Calculated properties

Q: What does HSE06 + spin-orbit coupling give for monoclinic Rh2BaSi9 [C2/c, no. 15]?
A: The S (undoped, highest-σ direction, 300 K) is 436 uV/K, the S (undoped, highest-σ direction, 600 K) is 330 uV/K, the S (undoped, highest-σ direction, 900 K) is 280 uV/K, the undoped Seebeck coefficient along the second-best conducting direction at 300 K is -358 uV/K, the undoped Seebeck coefficient along the second-best conducting direction at 600 K is -248 uV/K and the undoped Seebeck coefficient along the second-best conducting direction at 900 K is -187 uV/K.

Task: estimate the r2SCAN+U result for M2-phase vanadium dioxide (remark: has imaginary modes; without LO-TO splitting).
Answer: top zone-centre optical mode 821 cm-1
In the lab, VO2 (low-temperature phase, P21/c) shows a highest zone-centre phonon of 710 cm⁻¹ (infrared-active, E perpendicular to a_m, infrared spectroscopy).

Q: What does r2SCAN+U give for orthorhombic Co2La2O5 [Pnma, no. 62] (absolute temperature 300 K)?
A: The cutoff frequency for 50% of the phonon heat transport is 44 cm-1 and the cutoff frequency for 90% of the phonon heat transport is 168 cm-1.

Task: estimate the r²SCAN result for tetragonal Cu2CaSi2 [I4/mmm, no. 139].
Answer: average phonon frequency of the Ca atoms 192 cm-1, average phonon frequency of the Cu atoms 146 cm-1 and average phonon frequency of the Si atoms 292 cm-1